DFT results

## V₃O₄ in I4/mmm
r²SCAN results
remark: doubtful
magnetic moment: 0.33 μB/atom